SevenNet-l3i5 (machine-learned potential) predicts that a neutral O vacancy (site 1 of 4) in HfZrO4 in P21/m (24-atom cell, from the pure elements) has an E_f of 5.74 eV.
DFT (PBEsol) predicts that a neutral Pt-on-Se antisite in PtSeTe in P3m1 (27-atom cell, from the pure elements) has an E_f of 0.59 eV.
DFT (PBE) gives a neutral N vacancy in wurtzite GaN in P63mc (36-atom cell, N-rich) an E_f of 3.60 eV.
DFT (LDA) predicts that a neutral missing oxygen atom (v_O) (site 7 of 8) in O2 Si1 in P1 (Si-rich limit, 24-atom supercell) (remark: doubtful: it includes the strain energy of another functional's geometry) has an E_f of 1.39 eV.
DFT (PBE) predicts that a neutral missing tin atom (v_Sn) in Hf2CSn MAX phase (32-atom host supercell, chemical potentials taken from the elemental phases) (remark: doubtful: it includes the strain energy of another functional's geometry) has an E_f of 1.90 eV.
SevenNet-l3i5 (machine-learned potential) gives neutral interstitial germanium (Ge_i) in Ge3 Si7 in Cm (Si-rich limit, 30-atom supercell) an E_f of 3.04 eV.
vdW-DF-C09 predicts that a neutral missing titanium atom (v_Ti) in S4 Ti1 Zr1 in P-3m1 (24-atom host supercell, chemical potentials taken from the elemental phases) (remark: doubtful: it includes the strain energy of another functional's geometry) has an E_f of 7.48 eV.
PET-OMAD-S+D3(BJ) (machine-learned potential) gives neutral interstitial gallium (Ga_i) in Ga1 In2 N3 in Pm (24-atom host supercell, chemical potentials taken from the elemental phases) an E_f of 4.84 eV.